Q: What does LDA give for the scandium tantalum niobium oxide Sc2TaNbO8 [#2] ((2,2) superlattice)?
A: The mean electron effective mass is 2.09 electron masses.

Q: What does PBE give for Mg3Zn3SSe5 [#8] ((2,2) superlattice)?
A: The mean electron effective mass is 0.14 electron masses.

Q: What does mBJ give for the zirconium nickel platinum germanide Zr2NiPtGe2 [#115] ((1,1) superlattice)?
A: The mean electron effective mass is 0.78 electron masses.

Task: estimate the GLLB-SC result for the strontium magnesium zinc nitride SrMgZnN2 [#10] ((1,1) superlattice).
Answer: mean electron effective mass 0.20 electron masses